Formula  Case  Method  Remark  Result
polar o-HfO2 with 3.12% of the cations replaced by Sr and 1.56% of the O sites left vacant as compensation  (111) film, in-plane biaxial strain +1%, a single quasi-random Hf31SrO63 configuration  r2SCAN+rVV10  not checked against measurements  mean static dielectric constant at fixed strain 22.0; out-of-plane static dielectric constant at fixed strain 21.4; average ion-clamped dielectric constant ε∞ 4.67; κ along the long axis a (static, fixed strain) 19.6; ε22^S (static) 23.3; static relative permittivity εr along the polar c-axis at constant strain 23.0
polar o-Hf0.5Zr0.5O2 with 12.5% of the cations replaced by Al and 3.12% of the O sites left vacant as compensation  (001) film, in-plane biaxial strain 0%, a single quasi-random Hf14Zr14Al4O62 configuration  r2SCAN+rVV10  not checked against measurements; a more distorted form of the stress-free polar phase is lower; linear only in small fields  mean static dielectric constant at fixed strain 37.1; out-of-plane static dielectric constant at fixed strain 63.1; κ along the long axis a (static, fixed strain) 20.4; ε22^S (static) 27.9; static relative permittivity εr along the polar c-axis at constant strain 63.1
SrTiO3–BaTiO3 perovskite superlattice with (111) orientation  3 and 1 cation planes in turn, stress-free, space group P1, pseudocubic axes a ≤ b ≤ c, single domain at 0 K and fixed strain  LDA  the same calculation in r2SCAN+rVV10 missed its lab check; a very soft mode makes the permittivity uncertain normal to the layers; functionals disagree over twofold along one direction; the cell is polar, so this may be a frozen ferroelectric's response; omits the quantum motion that keeps real SrTiO3 non-polar  ⟨εs⟩ 600; out-of-plane εs 740; static dielectric tensor component εaa 770; static permittivity εb 620; static relative permittivity along the c axis 396
Ca-substituted m-phase Hf0.5Zr0.5O2 (P21/c) with a Ca cation fraction of 6.25% and a compensating O-vacancy fraction of 3.12%  coherent with the (111) plane of the polar phase at +2% biaxial strain, in its own most stable orientation, one SQS supercell (Hf15Zr15Ca2O62)  r2SCAN  not checked against measurements  mean static dielectric constant at fixed strain 19.5; ε⊥ at constant strain (long axis ≈55°, twofold axis ≈55° to the film normal, normal within the obtuse monoclinic angle) 20.4; average ion-clamped dielectric constant ε∞ 4.70; smallest principal component of the clamped static dielectric tensor 16.6; median principal value of the static relative permittivity tensor, constant strain 20.6; greatest principal value of the static relative permittivity tensor at zero strain change 21.4